Task: estimate the a tunnelling model on HSE06 (VASP, unrelaxed) result for wide sample 1 of the contact of amorphous Ti0.50Si0.50 on silicon with Si replaced by B at plane 3, site 1 (4 Si neighbours).
Answer: log10 of the specific contact resistivity in Ω·cm² -8.41